First-principles data

non-crystalline InGaZnO₄ formed by cooling at 270 kelvin per picosecond, O atom (neighbours Zn at 1.91 Å (which has 3 O), In at 2.00 Å (4 O), In at 2.13 Å (5 O); 2.77 Å from the defect) at an O vacancy holding one H (charge +1; as H on metal; the missing O was bonded to 1 In, 1 Ga and 2 Zn; nearest metals Ga at 1.9 Å, Zn at 2.4 Å, Zn at 2.5 Å, In at 2.8 Å and Ga at 3.3 Å) by HSE06 on r2SCAN geometries (remark: such values missed their lab check; a learned potential made the glass) → ¹⁷O quadrupolar coupling constant C_Q 5.58 MHz, asymmetry parameter of the nuclear quadrupole interaction 0.72
a-SiO₂ with a surface OH coverage of 4.1 per nm², reaction O-[C4H12NSi]* + MoO2Br2 → O-MoOBr2(O[C4H12NSi])* at a full inhibitor layer of bis(dimethylamino)dimethylsilane (bound by SiMe2(NMe2)2 + H* → SiC4H12N* + C2H7N; 2.1 per nm²), less one molecule per cell,, surface cell area 1.45 nm², p = 10 Pa by transition-state theory on HSE06-D3(BJ)//r2SCAN+rVV10 (remark: not checked against measurements; an unconfirmed saddle; one patch of a glass that a learned potential made; the reference layer relaxed to a lower form; the slab has a lower form; with estimated vibrations) → log10 of the rate constant from the adsorbed state in s⁻¹ at 400 °C -0.2